DFT results

- Hf(HCl)(NH₂)Cl₃ on the mixed hafnium/nitrogen-terminated HfN (100) surface: rev-vdW-DF2 (remark: the program warned about an electronic state; some starts fell apart, so it may be short-lived) shortest Hf–N bond length between adsorbate and surface 2.14 Å, minimum Hf(ads)-Hf(surf) bond distance 3.17 Å, shortest Cl–Hf bond length between adsorbate and surface 2.62 Å, shortest N–Hf bond length between adsorbate and surface 2.27 Å, longest Hf–Cl bond in the adsorbed species 2.90 Å, d(Cl–H) in the adsorbate 1.30 Å
- HfCp(NMe2)3 adsorbed on bare AlN(10-10), coverage 0.59 per nm², intact: r2SCAN+rVV10 (remark: partly dissociated, with a bond stretched by over 18%; at best metastable, as a reacted form is lower in r2SCAN+rVV10) shortest bond from adsorbate Hf to surface N 2.18 Å, shortest bond from adsorbate C to surface Al 2.21 Å, shortest bond from adsorbate N to surface Al 1.91 Å, largest change in hafnium-carbon bond length on adsorption 2.182 Å, largest change in hafnium-nitrogen bond length on adsorption 0.233 Å, largest adsorption-induced change in C-C bond length 0.061 Å
- HfCl4 adsorbed on GaN(0001), with NH2 on three in four of the top Ga atoms and NH3 on the rest, coverage 0.95 per nm², intact: r2SCAN+rVV10 (remark: the slab has an unscreened polarization field) shortest bond from adsorbate Hf to surface N 2.29 Å, shortest hydrogen bond donated by surface N-H groups, H···Cl distance 2.21 Å, largest change in hafnium-chlorine bond length on adsorption 0.214 Å
- Hf(OEt)4 adsorbed on TiN(111), with a full layer of NH in the places of the next N, 0.68 intact molecules per nm²: rev-vdW-DF2 (remark: an idealized termination) shortest bond from adsorbate Hf to surface N 2.40 Å